HSE06 hybrid DFT predicts that orthorhombic IrNiLiO4 in No. 74 has a calculated least direct gap of 0.78 eV. HSE06 hybrid DFT gives monoclinic V2CoO6 in No. 14 a calculated least direct gap of 2.62 eV. When CuB2O4 (I-42d) is measured, the optical gap is 3.8 eV (onset of charge-transfer absorption; weaker crystal-field absorption at 1.35-2.5 eV). HSE06 hybrid DFT predicts that CuB2O4 in I-42d has a calculated least direct gap of 3.76 eV. HSE06 hybrid DFT gives CsCr(PO4)2 in C2/m a calculated least direct gap of 0.41 eV. HSE06 hybrid DFT gives alpha-VO(SO4) in P4/n a calculated least direct gap of 3.57 eV. HSE06 hybrid DFT gives cubic AuSrBaSb in No. 216 a calculated least direct gap of 1.34 eV, a calculated band gap with spin-orbit coupling of 0.86 eV and a calculated least direct gap with spin-orbit coupling of 1.05 eV. HSE06 hybrid DFT gives triclinic C28H28CuN14 in No. 2 a calculated least direct gap of 3.41 eV. r²SCAN+rVV10 gives tetragonal GaFr2Cl5 in No. 107 a calculated least direct gap of 3.96 eV, a calculated band gap with spin-orbit coupling of 3.96 eV and a calculated least direct gap with spin-orbit coupling of 3.96 eV. HSE06 hybrid DFT predicts that cubic BiLiFr2Br6 in No. 225 has a calculated least direct gap of 4.10 eV, a calculated band gap with spin-orbit coupling of 2.75 eV and a calculated least direct gap with spin-orbit coupling of 3.14 eV. HSE06 hybrid DFT gives monoclinic CrCsBr3 in No. 15 a calculated least direct gap of 2.85 eV. HSE06 hybrid DFT predicts that Rb2Pt3S4 in Fmmm has a calculated least direct gap of 2.55 eV, a calculated band gap with spin-orbit coupling of 2.36 eV and a calculated least direct gap with spin-orbit coupling of 2.55 eV. HSE06 hybrid DFT predicts that Y7RhBr12 in R-3 has a calculated least direct gap of 0.51 eV, a calculated band gap with spin-orbit coupling of 0.49 eV and a calculated least direct gap with spin-orbit coupling of 0.51 eV. HSE06 hybrid DFT gives cubic ZrHfSr2O6 in No. 225 a calculated least direct gap of 5.09 eV, a calculated band gap with spin-orbit coupling of 5.04 eV and a calculated least direct gap with spin-orbit coupling of 5.04 eV. HSE06 hybrid DFT predicts that Rb3NdTm2O6 in C2/m (remark: 4f levels left out) has a calculated least direct gap of 5.05 eV. HSE06 hybrid DFT gives rhombohedral OsCeP2 in No. 166 a calculated least direct gap of 1.01 eV, a calculated band gap with spin-orbit coupling of 0.35 eV and a calculated least direct gap with spin-orbit coupling of 0.90 eV. r2SCAN meta-GGA predicts that monoclinic Mn3K2S4 in No. 13 has a calculated least direct gap of 2.25 eV. r²SCAN+U predicts that cubic PuScF6 in No. 225 has a calculated least direct gap of 2.23 eV and a calculated band gap with spin-orbit coupling of 1.96 eV. r²SCAN+U gives Ba2SmMoO6 in P-1 (remark: 4f levels left out) a calculated least direct gap of 0.98 eV. HSE06 hybrid DFT predicts that rhombohedral Os3RuRb2O12 in No. 166 has a calculated least direct gap of 0.39 eV. HSE06 hybrid DFT gives monoclinic TaBr5 in No. 12 a calculated least direct gap of 2.97 eV, a calculated band gap with spin-orbit coupling of 2.81 eV and a calculated least direct gap with spin-orbit coupling of 2.84 eV. HSE06 hybrid DFT predicts that rhombohedral NH7F4 in No. 161 has a calculated least direct gap of 9.86 eV and a calculated band gap with spin-orbit coupling of 9.83 eV. HSE06 hybrid DFT gives monoclinic Pt2CoNa2O6 in No. 12 a calculated least direct gap of 3.24 eV and a calculated band gap with spin-orbit coupling of 3.14 eV. HSE06 hybrid DFT gives triclinic C10H12O2 in No. 2 a calculated least direct gap of 6.49 eV and a calculated band gap with spin-orbit coupling of 6.39 eV. HSE06 hybrid DFT predicts that NaBaYCl6 in P-31c has a calculated least direct gap of 6.73 eV and a calculated band gap with spin-orbit coupling of 6.68 eV.